1. Pt₂IrB₂ (C2/m), (001) facet, slab thickness = 10.8 Å: r2SCAN meta-GGA surface energy σ 1.60 J/m²
2. Ga₄Cu₂EuBa (Amm2): r2SCAN meta-GGA volume per atom 21.5 Å³/atom
3. GaCu₂LaGe (P4/nmm), Al_Ga defect, 25% Al doping: r2SCAN+SOC electronic density of states near the Fermi level (within about 0.4 eV) 0.385 states/eV per atom
4. HfWO4 (I41md), (110) surface, 4.8 Å film: r2SCAN meta-GGA ⟨d_NN⟩ 1.903 angstrom, height difference between the highest and lowest nuclei in the film 4.943 angstrom, minimum atomic pair distance r_min 1.818 angstrom
5. MoTi₂Mg (P4/mmm), (110) facet, slab thickness = 6.8 Å: r2SCAN meta-GGA electronic density of states near the Fermi level (within about 0.2 eV) 1.335 states/eV per atom
6. WMoC (Pca21): PET-MAD-S 1.6 (machine-learned potential) G_H 113.8 GPa, Young's modulus (Voigt–Reuss–Hill average) 302.6 GPa, VRH Poisson's ratio 0.329, longitudinal sound velocity v_l (polycrystalline) 5.864 km s⁻¹, polycrystalline transverse sound velocity 2.960 km s⁻¹, elastic Debye temperature θ_D 426.5 K
7. TiHf₃Se₄Te₄ (P3m1), Bi_Se defect (site 3 of 4), 1-in-12 replacement: r2SCAN+D3(BJ)-ATM ΔE_sub 2.98 eV
8. U₂PN₂ (P3̄m1), Se_P defect, 1-in-6 replacement: GGA-PBEsol ΔE_sub -0.48 eV
9. Mg₂SeI₂ (P3̄m1): AFQMC E_coh per atom 3.056 eV atom⁻¹
10. Ru3Co3Ni2Al4 (P2/m): SevenNet-l3i5 (machine-learned potential) volume per atom 12.3 Å³/atom
11. Ta₃B₄ (Immm): optPBE-vdW electronic density of states near the Fermi level (within about 0.4 eV) 0.275 states/eV per atom
12. La2Pt4CuSi3 (C222), As substituting for Si (5-fold site), 1 in 9: r2SCAN meta-GGA a-axis lattice constant 6.041 angstrom, cell parameter along the b axis 6.154 angstrom, c 9.915 angstrom, average bond length at the dopant site (5 nearest neighbors) 2.629 angstrom, per-atom volume change ΔV/V_0 0.752 %